With HSE, we obtain for NaGaP (space group C2/m) a formation energy of -0.46 eV/atom.
With RPBE, we obtain for a (10-1) slab of triclinic iron aluminum silicide (Fe4Al3Si) (space group P-1, no. 2) (slab: large) a RPBE adsorption energy of N of -0.91 eV, a RPBE adsorption energy of O of -0.76 eV and a difference in energy of adsorption (N minus O) at the GGA-RPBE level of -0.15 eV.
With r²SCAN, we obtain for tetragonal Zr2SiAs3 (space group P-4m2, no. 115) a magnetic moment of 0.00 μB per atom.
Calculations on a Si-on-Sb substitution (Si_Sb) in monoclinic Bi4Sb2S9 (space group C2/c, no. 15) with the study of a defect in HSE06 (with r2SCAN+rVV10's lattice and size correction) yield an EC − ED (HSE06) of 0.54 eV, a defect acceptor ionization energy EA − EV calculated with HSE06 of 1.46 eV and a deepest defect level from the nearest band edge (HSE06) of 0.54 eV.
Calculations on In2S3 (space group I41/amd) with r²SCAN yield a formation energy of -0.77 eV/atom. In the lab, it shows a formation enthalpy of -355.6 kJ/mol (298 K).
With r2SCAN+U+rVV10, we obtain for triclinic titanium vanadium oxide (Ti4VO8) (space group P1, no. 1) a theoretical density of 4.18 g/cm³ and an E_hull (compound itself excluded from the hull) of 154 meV atom⁻¹.
With HSE, we obtain for spinel Rh2MgO4 a calculated E_gap of 3.12 eV.
With GGA-PBEsol, we obtain for orthorhombic scandium cobalt silicide (ScCoSi) (space group Pnma, no. 62) a magnetic moment of 0.00 μB per atom.
Calculations on the (110) surface of Mg2HgS3 (space group Cmc21) with HSE06, as a correction to r2SCAN+rVV10 yield a HSE06 ionization potential of the most stable surface of 7.02 eV and an electron affinity (EA) from the HSE06 hybrid functional of 3.99 eV.
Calculations on a (102) slab of tetragonal SnMg2GeP4 (space group I-4, no. 82) with r²SCAN yield a surface energy σ of 0.83 J m-2.
Calculations on the (111) surface of BaPtGa (space group P213) with r²SCAN yield a surface energy σ of 0.80 J m-2.
With r²SCAN, we obtain for a (111) slab of orthorhombic palladium platinum sulfide (PdPt31S32) (space group Immm, no. 71) a surface energy σ of 1.14 J m-2.
Calculations on CaCuSF (space group P4/nmm) with r²SCAN yield a cell volume per atom of 15.0 A^3/atom.
With r²SCAN, we obtain for tetragonal WNiSr2O6 a magnetic moment of 0.00 μB per atom.
Calculations on orthorhombic barium copper oxide (BaCuO2) (space group Cmcm, no. 63) with r²SCAN yield a bulk modulus B0 of 88 GPa. Experiment gives BaCuO2 (Im-3m) a bulk modulus of 114 GPa.
With the study of doping limits (r2SCAN+rVV10, against HSE06's band edges), we obtain for monoclinic ZrSeS2 (space group P2_1/m, no. 11) a p-type doping limit above the VBM of -1.01 eV.